crystal, space group, system, lab value, functional, remark, result
MgCdHg2S4, Cm, -, -, PBEsol, -, incompressibility 60 GPa
ScNiAs, F-43m, with the lattice vectors of ScPdAs, -, PBEsol, -, net magnetic moment μ 0.00 μB/atom
V4MoAl, P4/mmm, at 2 GPa, -, r2SCAN, -, frequency of the lowest Γ-point optical mode (negative values denote imaginary frequencies) 100.3 cm-1
rutile stannic oxide, P4_2/mnm, -, formation enthalpy -138.8 kcal/mol (rutile), LDA, -, formation energy -1.87 eV atom⁻¹
Na2GeN2, I4/mmm, -, -, HSE06, without LO-TO splitting, highest optical phonon frequency at Γ 996 cm-1
Zr2WSi2, P4/mbm, -, -, PBEsol, -, single-crystal elastic constant C33 262.4 GPa; single-crystal elastic constant C44 145.8 GPa; Poisson's ratio (Voigt–Reuss–Hill average) 0.229; isotropic aggregate V_P 6.409 km s⁻¹; transverse acoustic velocity v_T in polycrystalline form 3.797 km s⁻¹; elastic-constant Debye temperature T_D 490.1 K
Cd3SSeTe, Imm2, -, -, HSE06, -, computed minimum direct band gap 1.389 eV
MgCd2Zn2S5, Imm2, -, -, r2SCAN, -, V/N 22.4 Å3/atom
LaCu2Zn2B, P4/mmm, -, -, LAK, -, formation energy -0.09 eV atom⁻¹
Pt5Ge, C2/m, -, -, MACE-MPA-0 (machine-learned potential), -, frequency of the lowest Γ-point optical mode (negative values denote imaginary frequencies) 55.57 cm-1
Ag2InO4, I41/a, -, -, SevenNet-0 (machine-learned potential), -, V/N 12.4 Å3/atom
PbBiF5, C2/c, -, -, PBEsol, -, incompressibility 44 GPa
Ti6N, P-31m, +1% biaxial strain in the (0001) plane, -, PET-OMat-S (machine-learned potential), -, frequency of the lowest Γ-point optical mode (negative values denote imaginary frequencies) 164.6 cm-1
La4AsTe3, Cmmm, -, -, PET-OMAD-S (machine-learned potential), -, polycrystalline shear modulus in the Voigt-Reuss-Hill approximation 21.26 GPa; Young's modulus E in the Hill approximation 56.98 GPa; Poisson's ratio (Voigt–Reuss–Hill average) 0.340; isotropic aggregate V_P 3.635 km s⁻¹; transverse acoustic velocity v_T in polycrystalline form 1.790 km s⁻¹; elastic-constant Debye temperature T_D 189.1 K
LiSi2As3, Imm2, -, -, r²SCAN-L, -, formation energy -0.23 eV atom⁻¹
CoCuW2P4, P-3m1, -, -, HSE06, -, V/N 13.6 Å3/atom